Computed values

| formula | space group | case | method | atomic volume [Å^3/atom] |
|---|---|---|---|---|
| Ge2SSe | R-3m | at 0.5 GPa | DFT-PBEsol | 20 |
| ordered Zr0.8Hf0.2Se2 | Immm | - | DFT-PBEsol | 23 |